First-principles data

r²SCAN+U gives CoSb2O6 (space group P42/mnm) a magnetic moment of 0.00 μ_B/atom.
r²SCAN+rVV10 gives Cu3 P1 S3 Se1 (space group No. 31) a magnetic moment of 0.00 μ_B/atom.
r²SCAN gives Sn1 Th2 (space group No. 140) a magnetic moment of 0.00 μ_B/atom.
r²SCAN+rVV10 predicts that Ba2 Cl2 Cu3 O4 (space group No. 139) has a magnetic moment of 0.00 μ_B/atom.
r²SCAN gives Ca1 K1 La1 O6 W1 (space group No. 216) a magnetic moment of 0.00 μ_B/atom.
r²SCAN gives TiCu2H (space group P4/nmm) a magnetic moment of 0.14 μ_B/atom.
r²SCAN predicts that KThF4 (space group Pm) has a magnetic moment of 0.00 μ_B/atom.
PBE predicts that CaIrN (space group P213) has a magnetic moment of 0.00 μ_B/atom.
r²SCAN+rVV10 predicts that cesium tin tribromide (space group No. 33) has a magnetic moment of 0.00 μ_B/atom.
r²SCAN+rVV10 predicts that Hf5Au3B (space group P63/mcm) has a magnetic moment of 0.00 μ_B/atom.
rev-vdW-DF2 gives cesium hexachlorotantalate(V) (space group No. 15) a magnetic moment of 0.00 μ_B/atom.
r²SCAN+rVV10 predicts that Cs2 F9 Tl3 Zn2 (space group No. 139) has a magnetic moment of 0.00 μ_B/atom.